Crystal	Space group	Case	Theory	Remark	Surface energy [J/m²]
Sr4Ti3GeO12	Im-3m	(211) slab	DFT-r2SCAN	-	1.20
Th8Zn5Ga3Si10	P3m1	(0001) slab	DFT-r2SCAN	-	0.69
Ag16PbMg7Ge8Se32	P1	(10-1) slab	DFT-r2SCAN	may be polar	0.40
NbW2B	P42/n	(210) slab	DFT-r2SCAN	-	3.26
Ca17HgSb6(BO3)6	P31m	(10-13) slab	DFT-r2SCAN	-	0.89
Ce2Y2FeCo3Si4	Cmm2	(001) slab	DFT-r2SCAN	-	0.62
CoFeV6N8	P3m1	(0001) surface	DFT-r2SCAN	-	2.15
Ac5Ge3	P63/mcm	(0001) slab	r2SCAN+rVV10	-	0.85
Zn2AlPN4	Pc	(230) slab	DFT-r2SCAN	may be polar	1.88
YPt2Sn	P63/mmc	(20-23) slab	DFT-r2SCAN	-	1.36
LaNi6Ge4	P-6m2	(30-31) surface, no spin	DFT-r2SCAN	-	1.38
CoN	P42/mnm	(210) slab	DFT-r2SCAN	-	1.42
Mn7Pt2I14	P-3	(01-11) slab	r2SCAN+U+rVV10	-	0.24
Ca2Hf9P12	C2/m	(001) slab	DFT-r2SCAN	-	0.91
MgHf4N2S4	P2/m	(001) surface	DFT-r2SCAN	-	0.75
YCuAl	P-62m	(0001) surface	DFT-r2SCAN	-	1.58